Formula & Space group & System & Theory & Result \\
\hline
ZrTiC2 & Pmmn & - & r²SCAN & cell parameter a 3.203 Å; lattice constant b 4.558 Å; unit cell dimension c 6.400 Å; calculated density 5.798 g/cm³; mean distance to the closest neighbouring atom 2.223 Å \\
CdHgTe2 & Pmn2_1 & - & PBEsol+D3 & mean atomic volume 33.6 Å^3/atom \\
ZrPtSi2 & Pmn2_1 & - & PET-OMAD-S (machine-learned potential) & polycrystalline shear modulus in the Voigt-Reuss-Hill approximation 63.34 GPa; Hill-averaged Young's modulus 168.1 GPa \\
VCo2NiSi8 & P4/mmm & pressurized to 4 GPa & LDA & electronic density of states near the Fermi level (within about 0.4 eV) 0.456 states/eV per atom \\
HfZrSe4 & R-3m & biaxial ε∥ = +0.5%, (0001) plane & PBEsol & out-of-plane strain normal to (0001) -0.316 % \\
NaLaS2 & R-3m & - & PBEsol & ΔE relative to I41/amd -3.27 meV per atom \\
NaMnF3 & Pnma & - & PBE+U & E_form -2.98 eV/atom \\
Mn2Ni4ZnGe & C2/m & +2.4% [001] uniaxial strain, lateral dimensions fixed & LDA & total magnetic moment per atom 1.03 μB/atom \\